In3GaAl2Sb6 in No. 115
functional: PBEsol
shear modulus (Hill average): 24.64 GPa
Young's modulus (Hill average): 63.07 GPa
elastic constant C11: 85.56 GPa
elastic constant C12: 21.60 GPa
elastic constant C13: 36.49 GPa

VTa2NbC4 in No. 123
functional: HSE06
density of states within about 0.2 eV of the Fermi level: 0.339 states/eV per atom

In6AlAs6Sb in No. 160, at p = 4 GPa
functional: PBEsol
remark: without LO-TO splitting
highest zone-center phonon frequency: 366 cm-1

NaCl-type CrC, biaxially strained by -0.8% in the (110) plane
functional: SOGGA
net magnetic moment: 0.12 μB/atom

Sr2TiRuO6 in No. 87, at p = 5 GPa
functional: PBEsol+DMFT
largest lasting moment of a d shell in the paramagnet: 1.530 μB
largest instantaneous moment of a d shell: 1.973 μB

Si2Ge3C in No. 44
functional: SevenNet-l3i5 (machine-learned potential)
remark: doubtful: it relaxed to a cell whose proportions differ from the given one's by over 8%
shear modulus (Hill average): 29.45 GPa
Young's modulus (Hill average): 77.88 GPa
highest zone-centre vibration of the computed cell: 521.4 cm⁻¹
energy of mixing from Si5C and Ge5C in the Imm2 structure: 98.25 meV/atom
Poisson's ratio (Hill average): 0.322
Vickers hardness (empirical estimate): 4.447 GPa

WSi in No. 198
functional: r²SCAN
density of states within about 0.2 eV of the Fermi level: 0.541 states/eV per atom

NaYBi2O6 in R3, on the lattice of NaScBi2O6
functional: r²SCAN
mean distance to the nearest neighbour: 2.144 Å
mean distance from the Y site to its 6 nearest neighbours: 2.251 Å

W2Ru3PtNi2 in Fmmm
functional: r²SCAN-L
computed band gap: 0.00 eV

Ag3AsSe4 in No. 215, biaxially strained by -0.8% in the (111) plane
functional: PBEsol
computed band gap: 0.00 eV

LaAuSn in No. 186, biaxially strained by -1% in the (0001) plane
functional: OFR2
remark: doubtful: the average over energy may be far from the value at the Fermi level itself, and can even change the other way
density of states within about 0.2 eV of the Fermi level: 0.243 states/eV per atom

SrAgZn in P4/nmm
functional: r²SCAN
density of states within about 0.2 eV of the Fermi level: 0.559 states/eV per atom
Drude plasma energy (mean over directions): 4.786 eV
Drude plasma energy (in the basal plane): 5.503 eV
Drude plasma energy (along c): 2.853 eV
resistivity times mean free path, ρλ (mean over directions): 15.22 10⁻¹⁶ Ω m²
resistivity times mean free path, ρλ (in the basal plane): 11.77 10⁻¹⁶ Ω m²

TiMo2Se6 in No. 156, biaxially strained by -0.5% in the (0001) plane
functional: r²SCAN+D3(BJ)
computed band gap: 0.00 eV

NiO2F2 in No. 2, lattice fixed to that of PdO2F2
functional: LDA+U
largest spin moment on one atom: 1.432 μB

BaSrCaRuO6 in No. 82
functional: LDA
density of states within about 0.4 eV of the Fermi level: 0.482 states/eV per atom
spin polarisation near the Fermi level: 36.35 %
largest spin moment on one atom: 1.022 μB

NaIn2GaI4 in No. 10
functional: PBEsol
remark: doubtful
mean electronic relative permittivity: 7.254
long-wavelength refractive index (mean over directions): 2.693

Na2LiTaS4 in P-42m
functional: PBEsol
lowest optical phonon at the zone centre (negative if imaginary): 40.99 cm⁻¹
mean electronic relative permittivity: 2.520
long-wavelength refractive index (mean over directions): 1.588
birefringence (extraordinary less ordinary index): 0.092

Sr2Ca2Bi2S in No. 139, -1.5% [001] uniaxial strain
functional: r²SCAN
energy relative to the unstrained cell: 2.052 meV/atom
uniaxial stress, positive in tension: -1.313 GPa

Ga3AlP2Sb2 in R3m
functional: HSE06
remark: doubtful: the gap is so narrow that the bands may be inverted
mean electron effective mass: 0.09 m_e

Pb3Nb2O8 in No. 166
functional: LDA
computed band gap: 2.88 eV
measured: Pb3Nb2O8 (phase not stated): band gap = 2.72 eV

AgGaSnS4 in No. 82
functional: r²SCAN
remark: without LO-TO splitting
highest zone-center phonon frequency: 354 cm-1

HgZnS2 in P3m1
functional: PBEsol
formation energy: -0.45 eV/atom

Rb2LiRhF6 in Fm-3m
functional: r²SCAN
lowest optical phonon at the zone centre (negative if imaginary): 102.2 cm⁻¹

IrSn2 in No. 225
functional: HSE06
formation energy: -0.37 eV/atom